First-principles data

When Ag2PbZrCl8 [P-1, #2] is calculated with r2SCAN+rVV10, the number of 4d electrons per silver atom in filled states is 9.9, the mean energy of the filled silver 4d states measured from the valence band edge is -1.82 eV, the number of 6s electrons per lead atom in filled states is 2.0, the mean energy of the filled lead 6s states measured from the valence band edge is -6.78 eV, the number of 6p electrons per lead atom in filled states is 1.2 and the number of 4d electrons per zirconium atom in filled states is 2.4.

We ran r2SCAN on C15 CePt2 and found that its ρ_calc is 15.1 g/cm³.

When Ca5PdO6 [C2/m] is calculated with r2SCAN, the mean atoms-in-molecules (AIM) charge on Ca is 1.53 e, the mean atoms-in-molecules (AIM) charge on Pd is 0.83 e and the mean atoms-in-molecules (AIM) charge on O is -1.41 e.

When C7H7Br2N [P21/c] is calculated with r2SCAN+rVV10, the number of 2p electrons per carbon atom in filled states is 2.8, the mean energy of the filled carbon 2p states measured from the valence band edge is -4.55 eV, the number of 1s electrons per hydrogen atom in filled states is 0.7, the mean energy of the filled hydrogen 1s states measured from the valence band edge is -5.42 eV, the number of 2p electrons per nitrogen atom in filled states is 3.6 and the mean energy of the filled nitrogen 2p states measured from the valence band edge is -3.01 eV.

We ran r2SCAN on Ag4Au5Zn [P4/mmm, #123] and found that its interband part of Im ε(ω) at a photon energy of 0.5 eV is 46, its interband part of Im ε(ω) at a photon energy of 0.75 eV is 20, its interband part of Im ε(ω) at a photon energy of 1 eV is 14, its interband part of Im ε(ω) at a photon energy of 1.25 eV is 12, its interband part of Im ε(ω) at a photon energy of 1.5 eV is 5.6 and its interband part of Im ε(ω) at a photon energy of 2 eV is 2.1.

When BaAu3Sn [I4mm] is calculated with r2SCAN, the interband part of Im ε(ω) at a photon energy of 0.5 eV is 31, the interband part of Im ε(ω) at a photon energy of 0.75 eV is 50, the interband part of Im ε(ω) at a photon energy of 1 eV is 39, the interband part of Im ε(ω) at a photon energy of 1.25 eV is 31, the interband part of Im ε(ω) at a photon energy of 1.5 eV is 30 and the interband part of Im ε(ω) at a photon energy of 2 eV is 15.

We ran r2SCAN+rVV10 shifted to the HSE06 gap on CsFe4HC13O13 [Cc, #9] and found that its calculated onset–gap separation (E_onset − E_gap) is 0.00 eV, its E_onset (direct absorption, α = 10/μm) is 2.68 eV, its coefficient of direct absorption for 589 nm light is 0.00 per μm and its η_max of an ideal 0.5 μm thick solar cell (direct transitions only) is 5.5 %.

We ran r2SCAN on ordered Mg1.5Zn3.5Cu [R-3m, #166] and found that its width of the hyperbolic region is 0.00 eV and its absorptive part ε2 of the interband dielectric function averaged from 800 to 2500 nm is 68.

We ran r2SCAN on TlRhF4 [C2/c, #15] and found that its stiffness matrix element C44 is 49.2 GPa, its stiffness matrix element C55 is 23.9 GPa, its stiffness matrix element C66 is 26.5 GPa, its stiffness matrix element C15 is 12.9 GPa, its stiffness matrix element C25 is -4.6 GPa and its stiffness matrix element C35 is -9.7 GPa.

When MoPt9Zn2 [P4/mmm, #123] is calculated with r2SCAN, the modulus of the zinc nuclear quadrupole coupling e²Qq/h is 1.30 MHz and the highest NQR transition frequency for Zn is 0.390 MHz.

We ran r2SCAN on CrCo4Ni [P4/mmm, #123] and found that its colour parameter L* is 84, its CIE a* is 3, its yellowness (b*) is 1 and its chroma C* is 3.

When LaNpO2Cl2 [P4mm, #99] is calculated with r2SCAN, the m*_DOS (electrons) is 3.7 m0, the NC (300 K) is 1.8e+20 cm⁻³, the energy offset of the next same-spin conduction band is 0.01 eV, the hole effective mass is 11 m0, the mh* (DOS) is 13 m0 and the hole effective density of states (Nv) at 300 K is 1.2e+21 cm⁻³.